Simulation summary

[LAK] SrZn2N2 [P2/m, monoclinic], ε = +1.6% along [100], all other strain components zero: electronic density of states near the Fermi level (within about 0.2 eV) = 0.154 states/eV per atom
[SevenNet-0 (machine-learned potential)] NaThCuS3 [Cmcm, orthorhombic]: cell volume per atom = 22.9 A^3/atom